First-principles data

At the r2SCAN+rVV10 level, (dimethylamino)trimethylsilane adsorbed on GaN(0001) with 0.75 ML OH + 0.25 ML H2O on the surface Ga atoms (1.05 nm² supercell) (remark: not checked against measurements; the polar slab has an unscreened field; the slab has a lower form) shows a molecular E_ads, negative for exothermic adsorption of -0.67 eV.
At the HSE06 on r2SCAN geometries level, an O atom (neighbours Ga at 1.86 Å (which has 4 O), Ga at 1.89 Å (5 O), Ga at 1.89 Å (4 O); H at 2.23 Å; 2.23 Å from the defect) at interstitial H (charge 0; as H on metal; nearest metals Ga at 2.1 Å, Ga at 2.1 Å, Ga at 2.6 Å, Ga at 3.0 Å and Ga at 3.1 Å) in amorphous In-Ga oxide (In:Ga = 1:5) (remark: a learned potential made the glass; this form is never the stable one in HSE06) shows a ¹⁷O isotropic hyperfine coupling constant of -31.0 MHz, a smallest-magnitude principal component of the oxygen-17 hyperfine interaction of -18.0 MHz, a ¹⁷O hyperfine principal value (intermediate in magnitude) of -18.5 MHz and a ¹⁷O HFC tensor principal value of greatest magnitude of -56.5 MHz.
According to TASK on r2SCAN geometries, InGaZnO4 (R3m) with [Sn_Ga] = 7.7×10²⁰ cm⁻³ (6.25% of all Ga sites) (layered Ga/Zn ordering, periodically repeated neutral impurities, r2SCAN lattice of the pure host crystal, spin-orbit coupling not included) (remark: the same calculation in HSE06 missed its lab check) has a calculated doping-induced band gap change between the host-like band edges of -0.151 eV.
At the transition-state theory on HSE06-D3(BJ)//r2SCAN+rVV10 level, the reaction [C5H5N]H* + HfCl4 → [C5H5N]HfCl3* + HCl at a full inhibitor layer of pyridine (bound by pyridine + H* → C5H6N*; 1.4 per nm²), less one molecule per cell, on amorphous TiO2 with 4.1 OH per nm² (1.46 nm² cell, gas at 10 Pa) (remark: not checked against measurements; one patch of a glass that a learned potential made; with estimated vibrations) shows a log10 of the net rate per site in s⁻¹ at 150 °C, for this reaction in the absence of competing ones of -23.0, a log10 of the net rate per site in s⁻¹ at 250 °C, for this reaction in the absence of competing ones of -16.1 and a log10 of the net rate per site in s⁻¹ at 350 °C, for this reaction in the absence of competing ones of -11.4.
According to rev-vdW-DF2, the elementary step chain-C6* → 2 CCC* on Mo3Si(110) (Si termination) (chain-C6: a chain of bare carbon atoms) (remark: a much lower path may exist) has a C···C distance in the TS, breaking bond of 1.85 angstrom, a magnitude of the imaginary frequency at the transition state in the rigid-slab approximation of 464 cm^-1, a Bader charge on the adsorbate in the transition state (net) of -3.79 e and a zero-point vibrational energy correction to the forward reaction barrier of -0.13 eV.
At the r2SCAN + T-matrix and Boltzmann transport level, an Er_Si center in zinc-blende GeSi [F-43m] (ordered model, q = -1, Er relaxed off-site, without phonon–carrier scattering, n_def = 1×10²⁰ cm⁻³, T = 300 K, BTE-RTA) (remark: this method missed its lab check on dopants that give free carriers; the real, disordered material conducts heat much less well; rough, as an atom is too loosely held to be harmonic) shows a frequency at which the cumulative κL reaches 50% of its total of 2.6 THz and a phonon mean free path Λ corresponding to a normalized cumulative thermal conductivity of 50% of 60 nm.
According to r2SCAN+rVV10, perovskite-type CaTiO3 in which zirconium replaces 5 of the titanium atoms in 8 formula units (one SQS realization, zero-stress geometry, s.g. P1) (remark: not checked against measurements) has an average bond length at the Ca sites of 2.445 angstrom, a minimum first-shell bond length R_min of Ca of 2.296 angstrom, a CN_eff(Ca) of 6.7, a maximum deviation of calcium from its ideal crystallographic position of 0.37 angstrom, an average bond length at the Ti sites of 1.953 angstrom and a minimum first-shell bond length R_min of Ti of 1.858 angstrom.
According to r2SCAN+rVV10 on r2SCAN geometries, one impact of a neutral 25 eV Ar atom on clean Si(100) surface with the p(2×2) buckled-dimer reconstruction (incident along the normal, aimed at a point 0.1 Å from the middle of the widest gap between the top atoms, on a line that passes 2.00 Å from Si 1.4 Å below the top and 0.10 Å from Si 2.7 Å below the top, slab at 0 K, at the moment of the greatest force on the projectile) (remark: not checked against measurements; one trajectory, not a mean) has a relative potential energy (reference: substrate at rest, projectile far from the surface) of 13.29 eV.
At the transition-state theory on optB88-vdW//r2SCAN+rVV10 level, tetrakis(dimethylamido)hafnium adsorbed on a full inhibitor layer of acetylacetone (enol) (bound by Hacac → C5H7O2* + ½ H2; 2.5 per nm²), less one molecule per cell, on clean (0001) surface of ruthenium (1.57 nm² periodic slab, gas held at 10 Pa) (remark: not checked against measurements; with estimated vibrations) shows a log10 θ_mol,eq (fractional, non-reactive) at 250 °C of -5.5.
At the HSE06 on r2SCAN geometries level, an O atom (bonded to 1 In and 3 Zn; 3.14 Å from the defect) at interstitial H (charge -1; as a hydroxyl; nearest metals Zn at 2.5 Å, Zn at 2.5 Å, Ga at 2.7 Å, In at 2.9 Å and Ga at 3.0 Å) in amorphous InGaZnO4 (remark: such values missed their lab check; a learned potential made the glass; it may ionize in a larger cell; metals trap two of the electrons, and in HSE06 such forms are almost never as stable as charge +1) shows an electric quadrupole coupling constant C_Q of the O-17 nucleus of 2.69 MHz.
According to DFT (r2SCAN), an O atom (bonded to 2 Ga and 1 Zn; 3.88 Å from the defect) at an O vacancy holding two H (charge 0; as two H on metals; the missing O was bonded to 2 In and 2 Zn; nearest metals Zn at 1.8 Å, In at 2.2 Å, In at 2.4 Å, Zn at 3.0 Å and Ga at 3.4 Å) in amorphous mixed oxide of indium, gallium and zinc in the atomic proportions 1:1:2 (remark: not checked against measurements; a learned potential made the glass; with the core hole its sign may differ) has an initial-state contribution to the O 1s binding energy shift from the average over O atoms in the defect-free film of -0.19 eV and an O 1s BE shift (initial state only, same atom, defective minus pristine) of 0.05 eV.
At the B2GP-PLYP-D3(BJ)//ωB97X-D3(BJ) level, F⁻ formation from gaseous GeF(OH)3 by electron-induced ion-pair dissociation, leaving Ge(OH)3⁺ (remark: not checked against measurements) shows a reaction threshold energy from thermochemistry at 0 K of 9.77 eV.
According to r2SCAN on r2SCAN+rVV10 geometries, the reaction Zr-O + H2 → Zr-H + H-O of one molecule with one Zr-O bond in a-ZrO2 (lowest identified by screening such bonds) (remark: the same calculation in r2SCAN+rVV10 missed its lab check on reaction energies; a learned potential made the glass; the search is unsure in glasses with a metal; the attacked bond doesn't fully break; includes a lasting rearrangement of the glass) has an energy of reaction from the separated gas molecule and glass, negative when energetically favored of 0.52 eV.
At the PBEsol at r2SCAN's lattice level, Al on Si's site in β-Si3N4 [P63/m] (charge -1, Cs symmetry, atom: the defect's Al, with 4 N as neighbours) shows an Einstein frequency along the stiffest axis (all other atoms fixed) of 534 cm^-1.
At the r2SCAN-D4/SMD//B3LYP-D4 with no outer waters level, the reaction [Ni(H2O)6]²⁺ + CH2N5⁻ ⇌ [Ni(CH2N5)(H2O)5]⁺ + H2O in aqueous solution (ligand, in any protonation state: 5-aminotetrazolate) (remark: the same calculation in ωB97M-V/SMD missed its lab check; the method's mean absolute error on like measurements is 8.8 log units) shows a log K for binding at 25 °C of 7.1.
At the rev-vdW-DF2//r2SCAN+rVV10 level, the reaction La(OCH3)2* + F* → La vacancy + LaF(OCH3)2(g) at a top La atom (originally bonded to 9 F) on LaF3(0001) (1.33 nm² cell) (remark: not checked against measurements) shows an energy cost of releasing the etch product from the surface into the gas phase of 5.57 eV.